[r2SCAN+rVV10] ScOF (space group P42/m): magnetic moment per atom = 0.0 Bohr magnetons per atom
[RPA, on RPBE's structures] NiPdAl2 (space group P4/mmm), (102) surface, sites: 2: CO adsorption energy (RPA) = -0.75 eV
[r²SCAN] PdCrO4 (space group Cmmm): theoretical density = 6.18 g/cc, atomisation energy per atom = 4.45 eV atom⁻¹
[r2SCAN+U] La₆O₁₃Zn₄ (space group Ima2, #46): enthalpy of formation = -3.0 eV atom⁻¹